Computed values

β-anhydrous magnesium chloride | r2SCAN | hole effective mass (harmonic mean over directions): 1.316 m0
TiO2-II (Pbcn), -1.5% biaxial strain in the (100) plane | PBE | hole effective mass (harmonic mean over directions): 2.028 m0 | ΔE vs. the undeformed cell: 4.581 meV atom⁻¹ | mean biaxial stress (tension positive): -4.426 GPa; vs expt.: unstrained TiO2 (anatase, I41/amd): hole mass 0.8 m_e (298 K)
YInAl2O6 (No. 8) | PBEsol (remark: doubtful) | hole effective mass (harmonic mean over directions): 3.944 m0
GaS (R3m), +2.4% uniaxial strain along [0001] | PBEsol+D3(BJ) | hole effective mass (harmonic mean over directions): 0.387 m0 | ΔE vs. the undeformed cell: 1.686 meV atom⁻¹ | axial stress under uniaxial loading (tensile positive): 0.989 GPa
LaNbO4 (lanthanum orthoniobate) (No. 65), P = 1.5 GPa | PBE | hole effective mass (harmonic mean over directions): 1.303 m0
ordered Sc0.5In0.5N (No. 8) | PBE | hole effective mass (harmonic mean over directions): 0.682 m0
Sr2OF2 (No. 65) | LAK (remark: doubtful) | hole effective mass (harmonic mean over directions): 3.193 m0
LiCoOSe (No. 160), P = 6 GPa | LDA (remark: doubtful) | hole effective mass (harmonic mean over directions): 2.990 m0
ferroelectric LiNbO3 (R3c) | PBE | hole effective mass (harmonic mean over directions): 2.019 m0
CsAuAgCl3 (No. 40), biaxially strained by +3.6% in the (001) plane | BLYP | hole effective mass (harmonic mean over directions): 4.180 m0
ordered In0.5Al1.5O3 (No. 146) | r2SCAN | hole effective mass (harmonic mean over directions): 2.117 m0 | G_Hill: 123.9 GPa | Young's modulus (Voigt–Reuss–Hill average): 314.1 GPa | c11: 432.8 GPa | c12: 168.8 GPa
In3Al3P3Sb2As (No. 39) | r2SCAN (remark: doubtful: the gap is so narrow that the bands may be inverted) | hole effective mass (harmonic mean over directions): 0.297 m0
GaTe (gallium monotelluride), free-standing 2D crystal | r2SCAN | hole effective mass (harmonic mean over directions): 1.908 m0
Sr2HgB2O6 (No. 166), cell parameters taken from Ba2HgB2O6 | PBE (remark: doubtful) | hole effective mass (harmonic mean over directions): 1.538 m0
ordered Cd0.5Zn0.5Te (No. 156), under uniaxial strain of +0.8% in the [1-100] direction | GLLB-SC | hole effective mass (harmonic mean over directions): 0.240 m0
La2BiAlO6 (No. 187) | AM05 | hole effective mass (harmonic mean over directions): 1.061 m0